First-principles data

| Crystal | Space group | Case | Functional | Remark | Result |
|---|---|---|---|---|---|
| amorphous InGaZnO4 (cooled at 3 K/ps) | - | O atom (bonded to 1 In, 1 Ga and 2 Zn; 2.90 Å from the defect) at interstitial H (charge -1; as a hydroxyl; nearest metals Ga at 2.4 Å, Ga at 2.5 Å, Zn at 2.5 Å, Ga at 2.6 Å and In at 2.7 Å) | DFT-r2SCAN | not checked against measurements; a learned potential made the glass; metals trap two of the electrons, and in HSE06 such forms are almost never as stable as charge +1; includes a lasting rearrangement of the glass; without the cell's charged background, about 0.2 eV higher per unit of positive charge; with the core hole its sign may differ | ΔE$_{B}$(O 1s, initial state) with respect to the pristine-film O average 0.28 eV; O 1s binding energy shift in the initial-state approximation, relative to the same atom without the defect -0.10 eV |
| SiOCH model surface of methylated a-SiO$_{2}$ (2.8 Si-CH$_{3}$/nm², 1.4 OH/nm²) | - | reaction O-H* + benzaldehyde → O-(benzaldehyde·H)*, 1.45 nm² surface unit cell | r²SCAN+rVV10 | this method missed its lab check on barriers; a lower, reacted state exists; one patch of a glass that a learned potential made; the slab may have a lower form | E$_{a}$ from the adsorbed state 1.57 eV |
| Si | No. 227 | ordered substitutional alloy with Sb occupying 1/16 of the Si sites, electrically neutral F-43m cell of Si$_{15}$Sb, tensile test along [111], fully relaxed apart from the imposed strain | DFT-r2SCAN | - | stored elastic energy at 1% elongation 0.9 meV per atom; stored elastic energy at 2.5% elongation 5.7 meV per atom; stored elastic energy at 5% elongation 22.7 meV per atom; stored elastic energy at 7.5% elongation 51.0 meV per atom; stored elastic energy at 10% elongation 89.8 meV per atom; stored elastic energy at 12.5% elongation 136.3 meV per atom |
| dissociation of adsorbed CHOH into adsorbed HCO and H on Mo(110) | - | - | harmonic transition-state theory on RPBE//rev-vdW-DF2 | - | decadic logarithm of the forward rate coefficient in s⁻¹ at 200 °C 7.8; decadic logarithm of the forward rate coefficient in s⁻¹ at 300 °C 8.9; decadic logarithm of the forward rate coefficient in s⁻¹ at 400 °C 9.6; lg(k$_{rev}$/s⁻¹) at 300 °C, site-normalised, unit coverages -3.9 |
| Ru(10-15) slab with adsorbed atomic B | - | - | optB88-vdW//rev-vdW-DF2 | the same calculation in rev-vdW-DF2 missed its lab check | ΔE$_{form}$ (ref. BH$_{3}$(g) and H$_{2}$(g)) -1.67 eV |
| gaseous Co(acac)2 | - | acac: acetylacetonate | r²SCAN-D4//PBE0-D3(BJ) | - | energy of the doublet relative to the quartet 17.2 kJ/mol |
| gaseous ZrOF2 | - | name: difluorooxozirconium | binary-encounter-Bethe (BEB) theory on Hartree-Fock orbitals with an ωB97M-V threshold | not checked against measurements; Hartree-Fock's electronic state may differ from DFT's | k$_{iz}$ (Maxwellian, T$_{e}$ = 2 eV) 8.4e-17 m³/s; k$_{iz}$ (Maxwellian, T$_{e}$ = 3 eV) 8.3e-16 m³/s; k$_{iz}$ (Maxwellian, T$_{e}$ = 5 eV) 6.4e-15 m³/s; k$_{iz}$ (Maxwellian, T$_{e}$ = 10 eV) 3.9e-14 m³/s |
| gas-phase reaction [InMe2(OH)]2 → 2 InMe2(OH) | - | - | a collision-limit estimate on CCSD(T)//PBE0-D3(BJ) | not checked against measurements | log10(k∞,max/s⁻¹) at 200 °C -2.4; log10(k∞,max/s⁻¹) at 300 °C 1.5; log10(k∞,max/s⁻¹) at 400 °C 4.2 |